With a collision-limit estimate on PBE0-D3(BJ), we obtain for the gas-phase reaction Al(dmamp)3 → Al(dmamp)2 + dmamp (dmamp: 1-dimethylamino-2-methyl-2-propoxo) (remark: not checked against measurements) a log10 of the upper-bound first-order rate constant (s⁻¹) in the high-pressure limit at 200 °C of -30.1, a log10 of the upper-bound first-order rate constant (s⁻¹) in the high-pressure limit at 300 °C of -21.0 and a log10 of the upper-bound first-order rate constant (s⁻¹) in the high-pressure limit at 400 °C of -14.7.

With harmonic transition-state theory on r²SCAN+rVV10//rev-vdW-DF2, we obtain for the reaction cyclo[CH(O)CHCHCHCH]* → CHCHCHCHCHO* on Mo(110) (remark: the same calculation in rev-vdW-DF2 missed its lab check on barriers) a log10 k$_{f}$(200 °C) in s⁻¹ of 7.4, a log10 k$_{f}$(300 °C) in s⁻¹ of 8.4, a log10 k$_{f}$(400 °C) in s⁻¹ of 9.1 and a log10 k$_{r}$ (s⁻¹) for the reverse reaction at 300 °C of 3.1.